Computed values

DD-RSH-CAM gives a Sr-for-B substitution (Sr_B) in c-boron nitride (remark: this charge state isn't settled) a nearest-neighbour Sr–N distance, charge state 0 of 1.96 Å, a Sr off-site displacement, q = 0 of 0.26 Å, a nearest-neighbour Sr–N distance, charge state -1 of 2.01 Å and a Sr off-site displacement, q = -1 of 0.03 Å.